First-principles data

W-Ag compound W5Ag (Cmmm, #65), under biaxial strain of -1% in the (001) plane by HSE06 => volume 16 Å³/atom
Li2CdI4 (lithium cadmium iodide) (P-42m, #111), under biaxial strain of -1.2% in the (001) plane by SevenNet-0 (machine-learned potential) => volume 38 Å³/atom
Al2InNP2 (I-4m2, #119), under uniaxial strain of -3% in the [001] direction by WC => volume 17 Å³/atom
RbCs3As4H4 (P1, #1), pressurized to 3 GPa by r²SCAN => volume 24 Å³/atom
HfZr3O8 (P1) by MACE-MPA-0 (machine-learned potential) => volume 12 Å³/atom
Sc2SbBi (P6_3/mmc, #194), pressurized to 1.5 GPa by r²SCAN => volume 26 Å³/atom
antiperovskite SnSr3O (Pm-3m, #221) by r²SCAN => volume 27 Å³/atom
Mg-In compound Mg7In (P-6m2, #187) by SCAN => volume 22 Å³/atom
Cu2MgGeTe4 (I-42m, #121), under biaxial strain of +1.5% in the (001) plane by PBEsol => volume 28 Å³/atom
Li3Hf2ZrSe6 (lithium hafnium zirconium selenide) (P-31m, #162) by SCAN+rVV10 => volume 20 Å³/atom
Pt-Mg-Al compound Pt6MgAl (Fm-3m, #225) by r²SCAN+D3(BJ)-ATM+SOC => volume 15 Å³/atom
V7Pt (I4/mmm) by MACE-MPA-0 (machine-learned potential) => volume 14 Å³/atom
Y2FeZnC (yttrium iron zinc carbide) (P4/mmm, #123), under uniaxial strain of +3.6% in the [110] direction by optB86b-vdW => volume 18 Å³/atom
WTi2O6 (C2) by HSE06 (remark: doubtful) => volume 21 Å³/atom
NbTa2C2 (niobium tantalum carbide) (R-3m, #166) by PBEsol => volume 13 Å³/atom
Nb-Pt compound Nb2Pt (I4/mcm, #140) by PBEsol => volume 17 Å³/atom